First-principles data

formula	space group	case	theory	result
Fe4O3F5	Cmcm	at 300 K	r2SCAN+U	lattice thermal conductivity (a) 5.8 W/(m K); lattice thermal conductivity (b) 8.2 W/(m K); lattice thermal conductivity (c) 6.5 W/(m K)
Ti2O9P2	C2/m	600 K	r²SCAN	lattice thermal conductivity (a) 2.4 W/(m K); lattice thermal conductivity (b) 4.1 W/(m K); lattice thermal conductivity (c) 1.9 W/(m K)
AlLiP2S6	C2/c	600 K	r2SCAN+rVV10	lattice thermal conductivity (a) 2.7 W/(m K); lattice thermal conductivity (b) 2.9 W/(m K); lattice thermal conductivity (c) 0.74 W/(m K)
KPrS2O8	P-1	600 K	r²SCAN	lattice thermal conductivity 0.87 W/(m K); isotopically pure lattice thermal conductivity 0.87 W/(m K); lattice thermal conductivity in 100 nm grains 0.83 W/(m K); lattice thermal diffusivity 0.32 mm²/s; isochoric heat capacity 2.68 MJ/(m³ K); heat capacity weighted anharmonic linewidth percent of frequency 7.9